Simulation summary

crystal  space group  system  functional  remark  result
Hg2GeSe4  I-4  +1% biaxial strain in the (100) plane  CHGNet 0.3.0+D3(BJ) (machine-learned potential)  -  E(ε) − E(0) 0.399 meV atom⁻¹; mean in-plane stress σ∥ (positive = tensile) 0.221 GPa
PtZrS2Se2  -  2D sheet, +3% uniaxial strain in its plane, at right angles to a shortest lattice vector, other dimensions held  PBE  -  E(ε) − E(0) 5.535 meV atom⁻¹; uniaxial stress (tension positive) 1.581 N/m
trigonal Ti2ZrSr3O9  P-3m1  +3% uniaxial strain along [0001], other dimensions held  LDA  -  E(ε) − E(0) 9.390 meV atom⁻¹; axial stress under uniaxial loading (tensile positive) 8.279 GPa
CuSnO2  -  2D sheet, +4.5% uniaxial strain in its plane, at right angles to a shortest lattice vector  SevenNet-l3i5 (machine-learned potential)  -  E(ε) − E(0) 10.02 meV atom⁻¹; uniaxial stress (tension positive) 1.895 N/m
olivine-type CoLiPO4  -  +1.5% uniaxial strain along [010]  SevenNet-0 (machine-learned potential)  -  E(ε) − E(0) 0.694 meV atom⁻¹; axial stress under uniaxial loading (tensile positive) 1.429 GPa
orthorhombic ZnMgO2  Pmn21  -1.5% uniaxial strain along [001]  rigid-ion Morse (force field)  -  E(ε) − E(0) 0.492 meV atom⁻¹; axial stress under uniaxial loading (tensile positive) -0.816 GPa
rhombohedral CoMn  R-3m  +1% uniaxial strain along [11-20]  MEAM (force field)  -  E(ε) − E(0) 0.620 meV atom⁻¹; axial stress under uniaxial loading (tensile positive) 1.689 GPa
Sb2S3  -  2D sheet, -0.5% biaxial strain in its plane  PBEsol+D3  -  E(ε) − E(0) 0.399 meV atom⁻¹; mean in-plane stress (σxx + σyy)/2 (negative in compression) -0.516 N/m
OsSnO  Pmn21  +2.4% biaxial strain in the (001) plane, other dimensions held  MACE-MPA-0+D3(BJ) (machine-learned potential)  doubtful: it relaxed to a cell whose proportions differ from the given one's by over 8%  E(ε) − E(0) 11.92 meV atom⁻¹; mean in-plane stress σ∥ (positive = tensile) 5.012 GPa
inverse Heusler Mn2CoAl  F-43m  +2.4% biaxial strain in the (001) plane  r2SCAN  doubtful  E(ε) − E(0) 5.667 meV atom⁻¹; mean in-plane stress σ∥ (positive = tensile) 3.296 GPa
cubic Rh3YC  Pm-3m  +1.5% uniaxial strain along [111]  PET-OMAD-S (machine-learned potential)  -  E(ε) − E(0) 1.942 meV atom⁻¹; axial stress under uniaxial loading (tensile positive) 2.989 GPa
tetragonal SnSiGe2  I-42d  -2% biaxial strain in the (001) plane  PBEsol  -  E(ε) − E(0) 7.599 meV atom⁻¹; mean in-plane stress σ∥ (positive = tensile) -2.470 GPa
Ge2InGaTe5  P3m1  +2.25% biaxial strain in the (0001) plane  rev-vdW-DF2  -  E(ε) − E(0) 5.755 meV atom⁻¹; mean in-plane stress σ∥ (positive = tensile) 1.408 GPa
trigonal VNb3C2  P3m1  +1.5% shear strain between [1-100] and [11-20]  r2SCAN+D3(BJ)  -  E(ε) − E(0) 1.213 meV atom⁻¹; stress in shear 2.159 GPa
cubic KF  Fm-3m  +1% uniaxial strain along [001]  revPBE+D3(BJ)  -  E(ε) − E(0) 0.353 meV atom⁻¹; axial stress under uniaxial loading (tensile positive) 0.608 GPa
rhombohedral Y3LaO6  R3  -1.5% biaxial strain in the (0001) plane  PBEsol  -  E(ε) − E(0) 6.281 meV atom⁻¹; mean in-plane stress σ∥ (positive = tensile) -4.354 GPa
spinel Ti2LiO4  Fd-3m  +4.5% biaxial strain in the (001) plane, other dimensions held  PET-MAD-S 1.6 (machine-learned potential)  -  E(ε) − E(0) 37.25 meV atom⁻¹; mean in-plane stress σ∥ (positive = tensile) 11.72 GPa
tetragonal NbLi4O4  I4/m  +0.5% biaxial strain in the (001) plane  PET-OMAD-S (machine-learned potential)  -  E(ε) − E(0) 0.303 meV atom⁻¹; mean in-plane stress σ∥ (positive = tensile) 0.909 GPa
Y2TaNbO8  C2  +1.5% uniaxial strain along [010]  MACE-MPA-0 (machine-learned potential)  -  E(ε) − E(0) 1.420 meV atom⁻¹; axial stress under uniaxial loading (tensile positive) 2.348 GPa
triclinic Cd2B2O5  P-1  +1.5% biaxial strain in the (010) plane, other dimensions held  PBE  -  E(ε) − E(0) 3.617 meV atom⁻¹; mean in-plane stress σ∥ (positive = tensile) 3.240 GPa
TiO2(B)  C2/m  +1.2% biaxial strain in the (010) plane  PBEsol  -  E(ε) − E(0) 3.206 meV atom⁻¹; mean in-plane stress σ∥ (positive = tensile) 3.776 GPa
monoclinic Ga2In4P3As3  Cm  -3% biaxial strain in the (001) plane  LDA  -  E(ε) − E(0) 19.88 meV atom⁻¹; mean in-plane stress σ∥ (positive = tensile) -4.389 GPa
LaSi2NbO8  I-4m2  +0.8% biaxial strain in the (100) plane  CHGNet 0.3.0+D3(BJ) (machine-learned potential)  -  E(ε) − E(0) 1.873 meV atom⁻¹; mean in-plane stress σ∥ (positive = tensile) 3.148 GPa
monoclinic Mo4S7Se  Pm  +0.75% uniaxial strain along [010]  PBE+D3(BJ)  -  E(ε) − E(0) 0.561 meV atom⁻¹; axial stress under uniaxial loading (tensile positive) 1.534 GPa
trigonal Cd3Mg3S5Se  P3m1  +6.75% shear strain between [1-100] and [11-20]  PBE  -  E(ε) − E(0) 6.168 meV atom⁻¹; stress in shear 1.158 GPa
cubic Ga3InAs4  P-43m  +1.2% biaxial strain in the (001) plane  PET-OMAD-S+D3(BJ) (machine-learned potential)  -  E(ε) − E(0) 1.815 meV atom⁻¹; mean in-plane stress σ∥ (positive = tensile) 1.025 GPa
cubic Laves phase Fe2Zr  -  -2.25% uniaxial strain along [110]  EAM (force field)  -  E(ε) − E(0) 6.006 meV atom⁻¹; axial stress under uniaxial loading (tensile positive) -6.270 GPa
tetragonal Zn2CuAg  P4/mmm  +4.5% uniaxial strain along [110], other dimensions held  MACE-MPA-0 (machine-learned potential)  -  E(ε) − E(0) 12.73 meV atom⁻¹; axial stress under uniaxial loading (tensile positive) 5.849 GPa
GeSiO4  I-4  -3% biaxial strain in the (001) plane, other dimensions held  CHGNet 0.3.0 (machine-learned potential)  -  E(ε) − E(0) 4.349 meV atom⁻¹; mean in-plane stress σ∥ (positive = tensile) -1.566 GPa
hexagonal SiO2  P6422  -1.6% biaxial strain in the (0001) plane  PET-MAD-S 1.6 (machine-learned potential)  -  E(ε) − E(0) 3.109 meV atom⁻¹; mean in-plane stress σ∥ (positive = tensile) -2.271 GPa
hexagonal AlBNP  P-6m2  -0.8% biaxial strain in the (0001) plane  PET-OMat-S+D3(BJ) (machine-learned potential)  -  E(ε) − E(0) 3.630 meV atom⁻¹; mean in-plane stress σ∥ (positive = tensile) -5.094 GPa
rhombohedral Zn2SeTe  R3m  +2.4% biaxial strain in the (0001) plane, other dimensions held  PBEsol  -  E(ε) − E(0) 9.517 meV atom⁻¹